First-principles data

We ran r²SCAN on Sc5Bi3S (P63/mcm) and found that its electrons per atom (filled shells, S 3p) is 4.8 and its band centre from the Fermi level (filled shells, S 3p) is -5.21 eV.

We ran r²SCAN on MnNiP4 (P2/m) and found that its electrons per atom (filled shells, Mn 3d) is 6.1, its band centre from the Fermi level (filled shells, Mn 3d) is -1.91 eV, its electrons per atom (filled shells, Ni 3d) is 8.7, its band centre from the Fermi level (filled shells, Ni 3d) is -3.09 eV, its electrons per atom (filled shells, P 3p) is 3.4 and its band centre from the Fermi level (filled shells, P 3p) is -4.27 eV.

When C14H16N2OS (P21) is calculated with r²SCAN+rVV10, the electrons per atom (filled shells, C 2p) is 2.9, the band centre from the valence band top (filled shells, C 2p) is -4.57 eV, the electrons per atom (filled shells, H 1s) is 0.7, the band centre from the valence band top (filled shells, H 1s) is -5.24 eV, the electrons per atom (filled shells, O 2p) is 4.2 and the band centre from the valence band top (filled shells, O 2p) is -4.59 eV.

When Sr₂Au₃In₄Bi (P4̄m2, no. 115) is calculated with r²SCAN, the electrons per atom (filled shells, Au 5d) is 9.7, the band centre from the Fermi level (filled shells, Au 5d) is -4.76 eV, the electrons per atom (filled shells, In 5s) is 1.4, the band centre from the Fermi level (filled shells, In 5s) is -5.52 eV, the electrons per atom (filled shells, In 5p) is 2.4 and the band centre from the Fermi level (filled shells, In 5p) is -2.82 eV.

We ran r²SCAN+U on Cs₂PuI₅Cl (Cm, no. 8) and found that its electrons per atom (filled shells, Cs 5p) is 6.0, its band centre from the valence band top (filled shells, Cs 5p) is -7.36 eV, its electrons per atom (filled shells, Pu 6d) is 2.4, its electrons per atom (filled shells, Pu 5f) is 5.0, its band centre from the valence band top (filled shells, Pu 5f) is -1.91 eV and its electrons per atom (filled shells, I 5p) is 5.3.

When Sr₃InCrO₆ (R3̄c, no. 167) is calculated with r²SCAN+U, the electrons per atom (filled shells, O 2p) is 5.2 and the band centre from the valence band top (filled shells, O 2p) is -2.45 eV.

When La₂Ni₃Ga₅ (Ibam, no. 72) is calculated with r²SCAN, the electrons per atom (filled shells, Ga 4s) is 1.1, the band centre from the Fermi level (filled shells, Ga 4s) is -6.44 eV, the electrons per atom (filled shells, Ga 4p) is 2.2 and the band centre from the Fermi level (filled shells, Ga 4p) is -2.95 eV.

We ran r²SCAN on Sc₄CoNi₂Zn (R3̄m, no. 166) and found that its electrons per atom (filled shells, Zn 3d) is 9.9 and its band centre from the Fermi level (filled shells, Zn 3d) is -7.48 eV.